Computed values

Crystal; Space group; Case; Theory; Energy in RPBE above the mixture of its competing phases [meV per atom]
Mg2Cu2ZnSi; Cmcm; compare: mixture; RPBE against the same mixture; 20
C-type AlP3O9; Cc; compare: mixture; RPBE against the same mixture; -52